At the r²SCAN+SOC level, AuNSr$_{2}$ in R-3m, rhombohedral shows an effective mass of electrons of 0.23 m0.
At the rVV10 level, Au$_{3}$CaY$_{2}$ in P4/mmm, tetragonal shows a density of states within about 0.2 eV of the Fermi energy of 0.685 states/eV per atom.
According to HSEsol, Te substituting for Bi (site 2 of 2) in Bi$_{6}$LaY$_{5}$ in C2/m, monoclinic (substituted fraction x = 1/18) (remark: doubtful) has a density of states within about 0.4 eV of the Fermi energy of 0.141 states/eV per atom.
At the DFT-LDA level, PbSn$_{5}$Te$_{6}$ (0 1 0) in C2/m, monoclinic (13.4-Å-thick slab) shows an E$_{vac}$ − E$_{CBM}$ of 4.37 eV.
At the SG4 level, AlPd$_{11}$Sn$_{4}$ in P4/mmm, tetragonal (middle dopant–dopant configuration) (remark: doubtful: it includes the strain energy of another functional's geometry) shows a pairwise interaction energy ΔE$_{int}$ (positive = repulsive) of 1.100 eV.
At the HSEsol+SOC level, Ga$_{3}$In$_{2}$P$_{5}$ (1 0 0) in I-4m2, tetragonal (4.0-Å-thick slab) (remark: doubtful: it includes the strain energy of another functional's geometry) shows a surface energy per unit area of 0.67 J/m².
According to SOGGA, a neutral Se antisite on the Te site (site 7 of 7) in SeTe$_{7}$V$_{3}$W in R3m, rhombohedral (36-atom supercell) has a density of states within about 0.4 eV of the Fermi energy of 0.484 states/eV per atom, a spin polarization near the Fermi level of -16.14 %, a total spin magnetic moment of the cell of 7.952 Bohr magnetons and a highest spin moment of any atom of 0.927 Bohr magnetons.
At the r2SCAN meta-GGA level, the (100) surface of Fe2Ge in I4/mmm (7.6 Å film) shows a total magnetic moment per atom of 1.81 Bohr magnetons per atom.